compound, case, functional, remark, initial-state contribution to the In 1s binding energy shift from the average over In atoms in the defect-free film [eV], initial-state indium 1s core-electron binding energy minus that of the same atom without the defect [eV]
amorphous indium-gallium oxide (2:1 In:Ga), "In atom (bonded to 6 O; 3.66 Å from the defect) at an O vacancy with one H 4.3 Å away (charge -1; as H on metal; the missing O was bonded to 2 In and 1 Ga; the metals nearest to the vacant site are In at 1.8 Å, In at 2.0 Å, In at 2.2 Å, In at 2.3 Å and In at 3.8 Å)", r2SCAN meta-GGA, "not checked against measurements; a learned potential made the glass; it may ionize in a larger cell; metals trap two of the electrons, and in HSE06 such forms are almost never as stable as charge +1; without the cell's charged background, about 0.2 eV higher per unit of positive charge; with the core hole its sign may differ", -0.05, -0.09
amorphous indium-gallium oxide (3:1 In:Ga), "In atom (bonded to 5 O; 3.60 Å from the defect) at an O vacancy (charge +2; the missing O was bonded to 3 In and 1 Ga; nearest metals In at 2.1 Å, In at 2.2 Å, In at 2.6 Å, Ga at 2.6 Å and In at 3.6 Å)", r2SCAN meta-GGA, "not checked against measurements; a learned potential made the glass; without the cell's charged background, about 0.2 eV higher per unit of positive charge; with the core hole its sign may differ", 0.17, 0.33
amorphous oxide with a metal composition of In:Ga:Zn = 3:2:1, "In atom (neighbours O at 2.07, 2.17, 2.18 and 2.28 Å; H at 1.75 Å; nearest metal Ga at 3.22 Å; 1.75 Å from the defect) at interstitial H (charge -1; as H on metal; nearest metals In at 1.8 Å, Ga at 2.5 Å, Zn at 2.7 Å, In at 3.0 Å and Ga at 3.1 Å)", r2SCAN meta-GGA, "not checked against measurements; a learned potential made the glass; usually not the lowest form at this charge; without the cell's charged background, about 0.2 eV higher per unit of positive charge; with the core hole its sign may differ", -0.07, -0.49
am-In2O3, "In atom (bonded to 5 O; 2.94 Å from the defect) at interstitial H (charge -1; as a hydroxyl; nearest metals In at 2.4 Å, In at 2.5 Å, In at 2.7 Å, In at 2.9 Å and In at 2.9 Å)", r2SCAN meta-GGA, "not checked against measurements; a learned potential made the glass; it may ionize in a larger cell; metals trap two of the electrons, and in HSE06 such forms are almost never as stable as charge +1; includes a lasting rearrangement of the glass; without the cell's charged background, about 0.2 eV higher per unit of positive charge; with the core hole its sign may differ", 0.69, 0.39
amorphous oxide with a metal composition of In:Ga:Zn = 2:1:1, "In atom (bonded to 5 O; 3.55 Å from the defect) at an O vacancy with one H 3.4 Å away (charge -1; as H on metal; the missing O was bonded to 3 In and 1 Zn; the metals nearest to the vacant site are Ga at 1.6 Å, In at 1.7 Å, In at 2.4 Å, Zn at 3.0 Å and In at 3.6 Å)", r2SCAN meta-GGA, "not checked against measurements; a learned potential made the glass; metals trap two of the electrons, and in HSE06 such forms are almost never as stable as charge +1; without the cell's charged background, about 0.2 eV higher per unit of positive charge; with the core hole its sign may differ", 0.31, 0.00
amorphous oxide with a metal composition of In:Ga:Zn = 1:4:1, "In atom (bonded to 5 O; 3.83 Å from the defect) at interstitial H (charge -1; as a hydroxyl; nearest metals Ga at 2.4 Å, Ga at 2.5 Å, In at 2.5 Å, Ga at 3.3 Å and Ga at 3.5 Å)", r2SCAN meta-GGA, "not checked against measurements; a learned potential made the glass; the structure isn't a minimum in HSE06; metals trap two of the electrons, and in HSE06 such forms are almost never as stable as charge +1; includes a lasting rearrangement of the glass; without the cell's charged background, about 0.2 eV higher per unit of positive charge; with the core hole its sign may differ", 0.19, 0.01
amorphous indium-zinc oxide (5:1 In:Zn), "In atom (bonded to 5 O; 2.90 Å from the defect) at interstitial H (charge -1; as a hydroxyl; nearest metals Zn at 2.5 Å, In at 2.6 Å, In at 2.9 Å, In at 2.9 Å and In at 3.0 Å)", r2SCAN meta-GGA, "not checked against measurements; a learned potential made the glass; it may ionize in a larger cell; metals trap two of the electrons, and in HSE06 such forms are almost never as stable as charge +1; without the cell's charged background, about 0.2 eV higher per unit of positive charge; with the core hole its sign may differ", 0.15, 0.09
am-InGaZnO4, "In atom (with a share of the trapped electrons; neighbours O at 2.07, 2.20, 2.24 and 2.31 Å; H at 2.30 Å; nearest metal In at 2.80 Å; 1.95 Å from the defect) at an O vacancy with one H 2.3 Å away (charge -1; as H on metal; the missing O was bonded to 3 In and 1 Ga; the metals nearest to the vacant site are In at 1.9 Å, In at 1.9 Å, Ga at 2.1 Å, In at 2.6 Å and Ga at 3.6 Å)", r2SCAN meta-GGA, "not checked against measurements; a learned potential made the glass; it may ionize in a larger cell; metals trap two of the electrons, and in HSE06 such forms are almost never as stable as charge +1; without the cell's charged background, about 0.2 eV higher per unit of positive charge; with the core hole its sign may differ", 0.35, 0.32
amorphous indium-gallium oxide (1:1 In:Ga), "In atom (neighbours O at 2.04, 2.10, 2.10, 2.21, 2.30 and 2.32 Å; nearest metal Ga at 2.85 Å; 3.93 Å from the defect) at an O vacancy (charge +2; the missing O was bonded to 1 In and 2 Ga; nearest metals Ga at 1.7 Å, Ga at 1.8 Å, In at 2.1 Å, Ga at 2.9 Å and Ga at 3.2 Å)", r2SCAN meta-GGA, "not checked against measurements; a learned potential made the glass; includes a lasting rearrangement of the glass; without the cell's charged background, about 0.2 eV higher per unit of positive charge; with the core hole its sign may differ", -0.12, -0.24
amorphous In-Ga-Zn oxide (In:Ga:Zn = 3:1:1), "In atom (with a share of the trapped electrons; neighbours O at 2.13, 2.19, 2.21 and 2.24 Å; nearest metal In at 2.80 Å; 3.03 Å from the defect) at interstitial H (charge -1; as a hydroxyl; nearest metals Zn at 2.3 Å, In at 2.4 Å, In at 2.5 Å, In at 3.0 Å and In at 3.2 Å)", r2SCAN meta-GGA, "not checked against measurements; a learned potential made the glass; it may ionize in a larger cell; metals trap two of the electrons, and in HSE06 such forms are almost never as stable as charge +1; without the cell's charged background, about 0.2 eV higher per unit of positive charge; with the core hole its sign may differ", 0.45, 0.13
amorphous indium-zinc oxide (2:1 In:Zn), "In atom (bonded to 5 O; 3.75 Å from the defect) at an O vacancy holding two H (charge +2; as one H on metal and a hydroxyl; the missing O was bonded to 3 In and 1 Zn; nearest metals In at 2.1 Å, In at 2.1 Å, In at 2.6 Å, Zn at 2.9 Å and In at 3.2 Å)", r2SCAN meta-GGA, "not checked against measurements; a learned potential made the glass; without the cell's charged background, about 0.2 eV higher per unit of positive charge; with the core hole its sign may differ", -0.19, -0.04
amorphous oxide with a metal composition of In:Ga:Zn = 10:1:1, "In atom (with a share of the trapped electrons; neighbours O at 2.19, 2.23, 2.27 and 2.29 Å; nearest metal In at 3.10 Å; 3.23 Å from the defect) at interstitial H (charge -1; as a hydroxyl; nearest metals In at 2.7 Å, In at 2.8 Å, Zn at 2.9 Å, In at 3.2 Å and In at 3.3 Å)", r2SCAN meta-GGA, "not checked against measurements; a learned potential made the glass; it may ionize in a larger cell; metals trap two of the electrons, and in HSE06 such forms are almost never as stable as charge +1; without the cell's charged background, about 0.2 eV higher per unit of positive charge; with the core hole its sign may differ", 0.31, 0.12